Simulation summary

Formula, Space group, Theory, Result
orthorhombic Al2 Ca1 S4, Cccm, r²SCAN+SOC, spin-splitting energy ΔE (VB) 0.00 meV; spin-splitting parameter α of the valence band 0.00 eV Å; spin splitting of the conduction band 0.00 meV; spin-splitting parameter α of the conduction band 0.00 eV Å
cubic Bi1 Co1 Zr1, F-43m, r²SCAN+SOC, spin-splitting energy ΔE (VB) 0.00 meV; spin splitting of the conduction band 25 meV; spin-splitting parameter α of the conduction band 0.29 eV Å